With r2SCAN+D4, we obtain for Ge3AsTe6 (P21/m) a mean atomic volume of 29.2 A^3/atom. Calculations on normal spinel Li2ZnCl4 (start: r²SCAN) with G0W0 from r2SCAN yield a smallest direct quasiparticle gap from G0W0 on top of r2SCAN of 7.43 eV and an Eg,dir − Eg (G0W0 on r2SCAN) of 0.00 eV.